At the GW (G0W0 from HSE06) level, Ti substituting for Sc in Y2ScAlO6 (R-3) (1 in 4) shows a calculated HOMO-LUMO energy gap ΔE$_{HL}$ of 3.649 eV.

According to HSE, a neutral vacancy on the N sublattice (V$_{N}$) (site 4 of 5) in monoclinic Ga$_{3}$Al$_{3}$N$_{5}$P (Pm) (simulation box of 24 atoms) has a calculated HOMO-LUMO energy gap ΔE$_{HL}$ of 0.000 eV.

At the WC level, P on the Se site (P$_{Se}$) in trigonal Sn$_{3}$SeTe$_{2}$ (P$\bar{3}$m1) (1 out of 4) shows a calculated HOMO-LUMO energy gap ΔE$_{HL}$ of 0.000 eV.

At the r2SCAN+D3(BJ) level, Br on the Se site (Br$_{Se}$) in trigonal HfZr$_{2}$S$_{4}$Se$_{2}$ (P$\bar{3}$m1) (1 out of 8) shows a calculated HOMO-LUMO energy gap ΔE$_{HL}$ of 0.000 eV.

At the GGA-PBEsol level, P on the S site (P$_{S}$) (next to 1 Cu, 1 Hf and 2 Sc) in orthorhombic ScCuHfS$_{4}$ (Imma) (1 out of 16) shows a calculated HOMO-LUMO energy gap ΔE$_{HL}$ of 0.000 eV.

At the HSE level, As on the S site (As$_{S}$) (site 1 of 2) in monoclinic PbSnSSe (Cm) (1 out of 9) shows a calculated HOMO-LUMO energy gap ΔE$_{HL}$ of 0.000 eV.

According to vdW-DF, a neutral vacancy on the In sublattice (V$_{In}$) (site 3 of 5) in trigonal In$_{5}$GaP$_{4}$Sb$_{2}$ (P3m1) (simulation box of 36 atoms) has a calculated HOMO-LUMO energy gap ΔE$_{HL}$ of 0.000 eV.

According to DD-RSH-CAM, I on the S site (I$_{S}$) (site 2 of 3) in triclinic Re$_{2}$S$_{3}$Te (P$\bar{1}$) (1 out of 18) has a calculated HOMO-LUMO energy gap ΔE$_{HL}$ of 0.761 eV, a net μ$_{spin}$ per cell of 1 μ_B and a largest single-site spin moment (m$_{max}$) of 0.583 μ_B.

At the HSE level, a neutral vacancy on the Cs sublattice (V$_{Cs}$) in orthorhombic CsCuSe$_{4}$ (P2$_{1}$2$_{1}$2$_{1}$) (simulation box of 48 atoms) shows a calculated HOMO-LUMO energy gap ΔE$_{HL}$ of 0.000 eV.

At the r²SCAN level, Ca4AuAgN2 (Pm) shows a calculated HOMO-LUMO energy gap ΔE$_{HL}$ of 0.000 eV.

At the vdW-DF level, tetragonal palladium oxide shows a calculated HOMO-LUMO energy gap ΔE$_{HL}$ of 0.000 eV.

At the HSE level, the neutral H interstitial (H$_{i}$) in Han purple (BaCuSi$_{2}$O$_{6}$) (I4/mmm) (simulation box of 40 atoms) shows a calculated HOMO-LUMO energy gap ΔE$_{HL}$ of 2.453 eV, a net μ$_{spin}$ per cell of 5 μ_B and a largest single-site spin moment (m$_{max}$) of 0.913 μ_B.

According to GGA-PBEsol, As on the Te site (As$_{Te}$) (next to 2 Ba and 2 La) in orthorhombic BaLa$_{2}$Te$_{4}$ (Cmcm) (1 out of 16) has a calculated HOMO-LUMO energy gap ΔE$_{HL}$ of 0.000 eV.

According to B3LYP, a neutral Mg-on-Se antisite (Mg$_{Se}$) (site 2 of 4) in trigonal Mg$_{3}$Cd$_{3}$Se$_{4}$Te$_{2}$ (P3m1) (simulation box of 48 atoms) has a calculated HOMO-LUMO energy gap ΔE$_{HL}$ of 0.027 eV and a largest single-site spin moment (m$_{max}$) of 0.051 μ_B.

At the PBE0-1/3 level, a neutral Cl-on-Pd antisite (Cl$_{Pd}$) in monoclinic PdSe$_{6}$Cl$_{2}$ (P2$_{1}$/c) (simulation box of 36 atoms) shows a calculated HOMO-LUMO energy gap ΔE$_{HL}$ of 1.562 eV, a net μ$_{spin}$ per cell of 1 μ_B and a largest single-site spin moment (m$_{max}$) of 0.261 μ_B.

At the GGA-PBEsol level, a neutral Ag vacancy in RbAg3Te2 (P-3m1) (36-atom cell) shows a calculated HOMO-LUMO energy gap ΔE$_{HL}$ of 0.440 eV.

According to evGW0@r2SCAN, Ir substituting for Hf in HfS3 (P21/m) (25% Ir) has a calculated HOMO-LUMO energy gap ΔE$_{HL}$ of 1.071 eV.

According to DD-PBE0, a neutral vacancy on the Ba sublattice (V$_{Ba}$) in orthorhombic BaCdS$_{2}$ (Pnma) (simulation box of 32 atoms) (remark: doubtful: the run may have ended in a false, metastable or unconverged electronic or spin state) has a calculated HOMO-LUMO energy gap ΔE$_{HL}$ of 0.000 eV, a net μ$_{spin}$ per cell of 0.500 μ_B and a largest single-site spin moment (m$_{max}$) of 0.088 μ_B.

At the r2SCAN+rVV10 level, Co on the Si site (Co$_{Si}$) in orthorhombic magnesium silicon nitride (Pna2$_{1}$) (1 out of 8) shows a calculated HOMO-LUMO energy gap ΔE$_{HL}$ of 0.832 eV.

At the PBEsol0 level, a neutral vacancy on the Se sublattice (V$_{Se}$) in trigonal Li$_{2}$SrSe$_{2}$ (P$\bar{3}$m1) (simulation box of 30 atoms) shows a calculated HOMO-LUMO energy gap ΔE$_{HL}$ of 2.062 eV.

According to r²SCAN, Br substituting for O (next to 2 Al and 1 V) in AlVO4 (Pnc2) (1 in 16) has a calculated HOMO-LUMO energy gap ΔE$_{HL}$ of 0.479 eV.

At the GGA-PBEsol level, Ge on the In site (Ge$_{In}$) (site 2 of 2) in rhombohedral In$_{2}$Al$_{2}$BAs$_{5}$ (R3m) (1 out of 8) shows a calculated HOMO-LUMO energy gap ΔE$_{HL}$ of 0.000 eV.

At the LAK level, Mo on the Si site (Mo$_{Si}$) (site 5 of 5) in 15R-silicon carbide (20% Mo-doped) shows a calculated HOMO-LUMO energy gap ΔE$_{HL}$ of 0.000 eV.

At the HSE level, a neutral vacancy on the O sublattice (V$_{O}$) (site 2 of 2) in monoclinic LiCO$_{2}$ (P2$_{1}$/c) (simulation box of 32 atoms) shows a calculated HOMO-LUMO energy gap ΔE$_{HL}$ of 2.977 eV.

According to GGA-PBEsol, Fe on the Ti site (Fe$_{Ti}$) in titanium dioxide-II (Pbcn) (1 out of 8) has a calculated HOMO-LUMO energy gap ΔE$_{HL}$ of 0.271 eV.

According to optB88-vdW, monoclinic In$_{3}$Ga$_{3}$AlSb$_{7}$ (Cm) has a calculated HOMO-LUMO energy gap ΔE$_{HL}$ of 0.048 eV.

According to HISS, As on the Sn site (As$_{Sn}$) in tetragonal Sn$_{2}$TiO$_{4}$ (P4$_{2}$/mbc) (1 out of 8) has a calculated HOMO-LUMO energy gap ΔE$_{HL}$ of 0.648 eV and a largest single-site spin moment (m$_{max}$) of 0.380 μ_B.

At the vdW-DF2 level, In3PAs2 (P21) shows a calculated HOMO-LUMO energy gap ΔE$_{HL}$ of 0.032 eV.

At the GGA-PBEsol level, Pt substituting for Ni (next to 1 Bi, 3 Sb and 4 Sc) in Sc2Ni2BiSb (R3m) (1 in 8) shows a calculated HOMO-LUMO energy gap ΔE$_{HL}$ of 0.065 eV.

At the HISS level, a neutral vacancy on the F sublattice (V$_{F}$) in rhombohedral BaCoF$_{6}$ (R$\bar{3}$m) (simulation box of 32 atoms) shows a calculated HOMO-LUMO energy gap ΔE$_{HL}$ of 2.184 eV, a net μ$_{spin}$ per cell of 19 μ_B and a largest single-site spin moment (m$_{max}$) of 3.680 μ_B.

At the HSE level, a neutral As vacancy (site 2 of 5) in Ga3Al3As5Sb (Pm) (24-atom cell) shows a calculated HOMO-LUMO energy gap ΔE$_{HL}$ of 0.000 eV.

According to HSE, Ir on the Si site (Ir$_{Si}$) in reidite (zirconium silicate) (12.5% Ir-doped) has a calculated HOMO-LUMO energy gap ΔE$_{HL}$ of 1.799 eV, a net μ$_{spin}$ per cell of 1 μ_B and a largest single-site spin moment (m$_{max}$) of 0.683 μ_B.